First-principles data

LuAgPb (10-10) surface (P-62m), half a layer of LuAgPb termination above Ag
functional: r²SCAN
half the trace of the surface stress tensor (tensile positive): 0.4 N/m

bixbyite In2O3, vacant indium site adjacent to a fluorine-for-oxygen substitution
functional: r²SCAN
remark: the host may rearrange around F_O–v_In(+2); the host may rearrange around F_O–v_In(+1)
(2+/+) defect level above the top of the valence band: -0.03 eV

EuRu2Ge2 (I4/mmm), (101) surface, ending in half a plane of Eu over Ru
functional: r²SCAN
outward relaxation of surface Eu atoms relative to the slab center: -0.25 Å

CaMn(CO3)2 (R-3), calcium–manganese anti-site defect pair, charge: 0
functional: r²SCAN+U
E_f (close antisite pair): 0.25 eV